According to HSE06 on r2SCAN geometries, a Zn atom (bonded to 4 O; 3.72 Å from the defect) at interstitial H (charge -1; as H on metal; nearest metals Zn at 1.7 Å, In at 2.0 Å, Zn at 2.8 Å, In at 3.3 Å and Zn at 3.4 Å) in amorphous In-Ga-Zn oxide (In:Ga:Zn = 1:1:4) (remark: such values missed their lab check; a learned potential made the glass; usually not the lowest form at this charge) has an electric quadrupole interaction constant C_Q(⁶⁷Zn) of 47.8 MHz.

According to HSE06 hybrid DFT, the C vacancy near the interface of a SiO2 layer on 4H-SiC(1-100) (4H-SiC region, 3.8 Å from interface no. 2, 4 Si in the site's first coordination shell) (remark: one site in one model; this method missed its lab check) has an isotropic HFCC (29Si) of the atom with the largest spin population, charge state -1 of -365.6 MHz.

At the harmonic transition-state theory on rev-vdW-DF2 level, the reaction Cu(CH3N(CH3)CH2C(CH3)O)(dmap)* → Cu(dmap)* + CH3N(CH3)CH2C(CH3)O* on Al/Cu-terminated θ-CuAl2(101) (dmap: 1-dimethylamino-2-propoxide) (remark: this method missed its lab check on barriers; a bond is so stretched that an adsorbate may be little more than its pieces) shows a log10 of the rate constant of the forward reaction in s⁻¹ at 200 °C of 9.3, a log10 of the rate constant of the forward reaction in s⁻¹ at 300 °C of 9.9 and a log10 of the rate constant of the forward reaction in s⁻¹ at 400 °C of 10.3.

At the r2SCAN ΔSCF on r2SCAN+rVV10 geometries level, a Ga atom (in C2H6Ga; bonded to 2 C, and to 2 F of the surface) of reacted GaMe3 (split into C2H6Ga (on Al and F) and CH3 (on Al)) on F-covered AlN(0001) (3 F per 4 topmost Al) (θ = 1.00 nm⁻²) (remark: not checked against measurements; the slab has an unscreened polarization field; other products may be lower) shows a XPS shift ΔE_B of Ga 2p3/2 relative to Ga with 3 C neighbours in trimethylgallium vapour of 1.26 eV, a ground-state (initial-state) contribution to the Ga 2p3/2 binding-energy shift relative to Ga bonded to 3 C in gaseous GaMe3 of 1.97 eV and a final-state term of the Ga 2p3/2 CLS (total minus initial-state part) relative to Ga bonded to 3 C in gaseous GaMe3 of -0.71 eV.

According to TASK, extra O atom at an interstitial site near the amorphous HfO2/amorphous SiO2 interface (distance to interface 2 = 3.4 Å, in a-HfO2, CN(O) = 2 at q = +2, CN(Hf) = 4 at q = -2) (remark: one site in one model; not converged with the cell's size; its depth differs with its charge; the same calculation in HSE06 missed its lab check) has an effective correlation energy U (negative for negative-U behavior), charge state +1 of -1.00 eV.

According to rev-vdW-DF2, an ordered monolayer of the thiol C6H6S (R-SH → RS* + ½ H2, R = phenyl) on adsorbate-free Pd(111) surface (remark: this kind of calculation missed its lab check; r2SCAN+rVV10's magnetism here may be an artefact) has a surface coverage that minimizes the energy per molecule (out of 3.81, 4.36 and 5.09) of 3.81 molecules/nm².

According to r2SCAN+rVV10, a surface O atom (bonded to H and Zn; accepting 2 H bonds from O; 0.6 Å above the adsorbate-free surface's top heavy atom) beside intact adsorbed H2O on hydroxylated (0001) slab of wurtzite ZnO (bridging OH: 5.6 nm⁻²) (θ = 0.92 nm⁻²) (remark: the slab has an unscreened polarization field; a bond of the surface opens) has a d_O-H of 0.96 Å, a d_O-Zn of 1.95 Å and a shortest H···acceptor distance among hydrogen bonds accepted from O of 1.60 Å.

According to PBEsol on r2SCAN+rVV10 geometries, an m-Hf0.5Zr0.5O2 (-111) slab in vacuum (P21/c, 6 cation layers) (Hf and Zr in alternating planes, unpassivated surfaces, 1 Be replacing Hf and 1 O vacancy per 44-Å² cell, dopants centrally placed) (remark: not checked against measurements) has a solution energy per Be, taking up wurtzite BeO and giving off monoclinic HfO2 of 2.975 eV per Be and a magnitude of the dopant-induced change in the vacuum potential step across the slab of 0.32 eV.